Simulation summary

We ran HSE06 on r2SCAN geometries on an In atom (bonded to 5 O; 3.97 Å from the defect) at interstitial H (charge -1; as H on metal; nearest metals In at 1.9 Å, In at 1.9 Å, Ga at 3.2 Å, Ga at 3.2 Å and Zn at 3.3 Å) in amorphous InGaZnO4 of low density (4.75 g/cm³) (remark: such values missed their lab check, which had only other elements; a learned potential made the glass; usually not the lowest form at this charge; includes a lasting rearrangement of the glass) and found that its ¹¹⁵In quadrupole coupling C_Q (eQV_zz/h) is -248 MHz.

When the reaction RuO4 → RuO4* (with its Ru=O added across a bond of the surface's Si, which opens) on amorphous SiO2 with 4.1 Si-CH3 per nm² (1.45 nm² cell) is calculated with r2SCAN+rVV10 (remark: not checked against measurements; may include the release of crowding strain; one patch of a glass that a learned potential made; the slab may have a lower form), the final-state energy with products adsorbed, relative to reactants at infinite separation is 0.41 eV.